Calculated properties

We ran r2SCAN-D4//ωB97X-D3(BJ) on dissociative ionization of gas-phase ZnCl(NSi₂H₆) by electron impact to give Zn(NSi₂H₆)⁺ + Cl + 2e⁻ (remark: not checked against measurements) and found that its thermochemical threshold at 0 K is 12.80 eV. When dissociative ionization of gaseous SeHCl into SeCl + H⁺ + 2 e⁻ by electron impact is calculated with PBE0-D3(BJ)//ωB97X-D3(BJ) (remark: not checked against measurements), the thermochemical threshold at 0 K is 16.55 eV. We ran PBE0-D3(BJ)//ωB97X-D3(BJ) on e + Fe(CO)₄(OH₂) → CO + Fe(CO)₃(OH₂)+ + 2e (dissociative ionization, gas phase) (remark: not checked against measurements; the double hybrid and the other functionals disagree; a ground state's spin is unsure) and found that its thermochemical threshold at 0 K is 7.48 eV. When e + P(SH)₃ → SH + P(SH)₂+ + 2e (dissociative ionization, gas phase) is calculated with PBE0-D3(BJ)//ωB97X-D3(BJ) (remark: not checked against measurements), the thermochemical threshold at 0 K is 10.00 eV. We ran ωB97M-V//ωB97X-D3(BJ) on the gas-phase dissociative ionization e⁻ + RhCp(CO)(py) → RhCp(CO) + pyridine⁺ + 2 e⁻ (py: pyridine) (remark: not checked against measurements; a ground state's spin is unsure) and found that its thermochemical threshold at 0 K is 10.56 eV. When the gas-phase dissociative electron attachment e⁻ + WOCl4(NHMe2) → WOCl3(NHMe2)⁻ + Cl is calculated with ωB97M-V//ωB97X-D3(BJ) (remark: not checked against measurements; far from the other functionals; a ground state's spin is unsure), the thermochemical threshold at 0 K is 0.51 eV. When the gas-phase dissociative electron attachment e⁻ + Al(CF3)Cl2 → AlCl2 + CF3⁻ is calculated with ωB97M-V//ωB97X-D3(BJ) (remark: not checked against measurements), the thermochemical threshold at 0 K is 1.55 eV. We ran B2GP-PLYP-D3(BJ)//ωB97X-D3(BJ) on the gas-phase ion-pair formation e⁻ + RhMeF → RhF⁻ + CH3⁺ + e⁻ (remark: not checked against measurements; a ground state's spin is unsure) and found that its thermochemical threshold at 0 K is 10.70 eV. When the gas-phase dissociative ionization e⁻ + GaMe(AsH3) → GaMe + AsH3⁺ + 2 e⁻ is calculated with r2SCAN-D4//ωB97X-D3(BJ) (remark: not checked against measurements), the thermochemical threshold at 0 K is 9.83 eV. We ran ωB97M-V//ωB97X-D3(BJ) on the gas-phase dissociative electron attachment e⁻ + SiMe2I2 → SiMe2I + I⁻ (remark: not checked against measurements) and found that its thermochemical threshold at 0 K is 0.37 eV. We ran PBE0-D3(BJ)//ωB97X-D3(BJ) on the gas-phase dissociative electron attachment e⁻ + SiH2(NsBu2) → SiH(NsBu2)⁻ + H (remark: not checked against measurements) and found that its thermochemical threshold at 0 K is 1.97 eV. When dissociative electron attachment to gas-phase GaCl(NH₂)₂ yielding Ga(NH₂)₂⁻ + Cl is calculated with r2SCAN-D4//ωB97X-D3(BJ) (remark: not checked against measurements), the thermochemical threshold at 0 K is 3.15 eV. When the gas-phase dissociative ionization e⁻ + PtMe2 → PtMe + CH3⁺ + 2 e⁻ is calculated with ωB97M-V//ωB97X-D3(BJ) (remark: not checked against measurements; includes a large, rough spin-orbit shift), the thermochemical threshold at 0 K is 12.27 eV. When e + SnH₂(OH)₂ → OH + SnH₂(OH)+ + 2e (dissociative ionization, gas phase) is calculated with r2SCAN-D4//ωB97X-D3(BJ) (remark: not checked against measurements), the thermochemical threshold at 0 K is 11.36 eV. When the gas-phase ion-pair formation e⁻ + Ti(NMe2)3 → Ti(NMe2)2⁺ + NMe2⁻ + e⁻ is calculated with PBE0-D3(BJ)//ωB97X-D3(BJ) (remark: not checked against measurements), the thermochemical threshold at 0 K is 8.77 eV. We ran r2SCAN-D4//ωB97X-D3(BJ) on the gas-phase dissociative electron attachment e⁻ + AsMe2Ph → AsMe2 + Ph⁻ (remark: not checked against measurements) and found that its thermochemical threshold at 0 K is 2.10 eV. We ran B2GP-PLYP-D3(BJ)//ωB97X-D3(BJ) on the gas-phase ion-pair formation e⁻ + BH(OiPr) → BH⁻ + OiPr⁺ (rearranged) + e⁻ (remark: not checked against measurements) and found that its thermochemical threshold at 0 K is 10.74 eV. We ran CCSD(T)//ωB97X-D3(BJ) on the formation of the Se(NH₂)⁺/H⁻ ion pair in electron collisions with free SeH(NH₂) molecules (remark: not checked against measurements) and found that its thermochemical threshold at 0 K is 10.59 eV. We ran B2GP-PLYP-D3(BJ)//ωB97X-D3(BJ) on the gas-phase dipolar dissociation e⁻ + SbF → Sb⁺ + F⁻ + e⁻ (remark: not checked against measurements; an atom's spin-orbit lowering may be too small) and found that its thermochemical threshold at 0 K is 9.37 eV. We ran ωB97M-V//ωB97X-D3(BJ) on the gas-phase dissociative electron attachment e⁻ + CoEt(CO)3 → CoEt(CO)2⁻ (rearranged) + CO (remark: not checked against measurements; the double hybrid and the other functionals disagree; spin-contaminated) and found that its thermochemical threshold at 0 K is 0.03 eV. We ran B2GP-PLYP-D3(BJ)//ωB97X-D3(BJ) on the gas-phase dissociative electron attachment e⁻ + SnCpMe3 → SnCpMe2⁻ (rearranged) + CH3 (remark: not checked against measurements) and found that its thermochemical threshold at 0 K is 0.73 eV. We ran r2SCAN-D4//ωB97X-D3(BJ) on dissociative ionization of gaseous ZnFCl into ZnCl + F⁺ + 2 e⁻ by electron impact (remark: not checked against measurements) and found that its thermochemical threshold at 0 K is 22.64 eV. When e + Rh(C₂H₄)₂ → C₂H₄ + Rh(C₂H₄)+ + 2e (dissociative ionization, gas phase) is calculated with PBE0-D3(BJ)//ωB97X-D3(BJ) (remark: not checked against measurements), the thermochemical threshold at 0 K is 8.61 eV. We ran r2SCAN-D4//ωB97X-D3(BJ) on the gas-phase dissociative ionization e⁻ + 1,3-C4H6 → CH2CHCHCH + H⁺ + 2 e⁻ (parent molecule: 1,3-butadiene) and found that its thermochemical threshold at 0 K is 18.15 eV. When dissociative ionization of gaseous RuHCl₂ into RuHCl + Cl⁺ + 2 e⁻ by electron impact is calculated with PBE0-D3(BJ)//ωB97X-D3(BJ) (remark: not checked against measurements; a ground state's spin is unsure), the thermochemical threshold at 0 K is 16.86 eV. When the gas-phase dissociative electron attachment e⁻ + GeMe(OMe)3 → GeMe(OMe)2⁻ + OCH3 is calculated with r2SCAN-D4//ωB97X-D3(BJ) (remark: not checked against measurements), the thermochemical threshold at 0 K is 1.76 eV. When the gas-phase dissociative electron attachment e⁻ + NHEt → NEt⁻ + H (parent molecule: ethylaminyl radical) is calculated with ωB97M-V//ωB97X-D3(BJ) (remark: not checked against measurements), the thermochemical threshold at 0 K is 3.42 eV. We ran ωB97M-V//ωB97X-D3(BJ) on the gas-phase dissociative ionization e⁻ + SiF4(NHMe2) → SiF3(NHMe2) + F⁺ + 2 e⁻ (remark: not checked against measurements) and found that its thermochemical threshold at 0 K is 24.28 eV. We ran CCSD(T)//ωB97X-D3(BJ) on the gas-phase dissociative ionization e⁻ + SnMe3F → SnMe3 + F⁺ + 2 e⁻ (remark: not checked against measurements) and found that its thermochemical threshold at 0 K is 22.71 eV. We ran PBE0-D3(BJ)//ωB97X-D3(BJ) on FeBr(g) + e⁻ → Fe(g) + Br⁻(g) (remark: not checked against measurements; a ground state's spin is unsure) and found that its thermochemical threshold at 0 K is -0.16 eV. We ran PBE0-D3(BJ)//ωB97X-D3(BJ) on dissociative electron ionisation of isolated MnI(CO) (products: MnI, CO⁺, 2 e⁻) (remark: not checked against measurements) and found that its thermochemical threshold at 0 K is 14.74 eV. We ran ωB97M-V//ωB97X-D3(BJ) on the gas-phase dissociative ionization e⁻ + Pt(CO)2(NH3) → Pt(CO)2 + NH3⁺ + 2 e⁻ (remark: not checked against measurements) and found that its thermochemical threshold at 0 K is 10.57 eV.